First-principles data

bismuth titanium selenide (BiTiSe2) (space group #13)
functional: r2SCAN
electrons per atom (filled shells, Bi 6s): 1.9
band centre from the Fermi level (filled shells, Bi 6s): -10.98 eV
electrons per atom (filled shells, Bi 6p): 2.8
band centre from the Fermi level (filled shells, Bi 6p): -2.87 eV
electrons per atom (filled shells, Ti 3d): 2.8
band centre from the Fermi level (filled shells, Ti 3d): -2.81 eV

SrIF (space group #129)
functional: r2SCAN+rVV10
energy of formation: -3.17 eV/atom

Sr2YTaO6 (space group P21/c)
functional: r2SCAN
elastic constant (C44): 82.4 GPa
elastic constant (C55): 74.3 GPa
elastic constant (C66): 89.3 GPa
elastic constant (C15): -1.5 GPa
elastic constant (C25): 6.3 GPa
elastic constant (C35): -7.4 GPa

intermetallic Ti2Pd2Pt (space group #63)
functional: r2SCAN
interband ε2 (3 eV): 20
interband ε2 (5 eV): 9.9

tantalum cobalt boride (Ta2CoB2) (space group #71)
functional: r2SCAN
states at the Fermi level: 0.38 per eV per atom

intermetallic Sc4CoGa (space group #15)
functional: r2SCAN
volume: 20.4 Å³/atom

intermetallic ZrAl3 (space group #59)
functional: r2SCAN
interband ε2 (3 eV): 23
interband ε2 (5 eV): 12

intermetallic WFeRhPt (space group #119)
functional: r2SCAN
states at the Fermi level per eV per atom of its element (W 5d): 0.56
states at the Fermi level per eV per atom of its element (Fe 3d): 0.46
states at the Fermi level per eV per atom of its element (Rh 4d): 0.28
states at the Fermi level per eV per atom of its element (Pt 5d): 0.17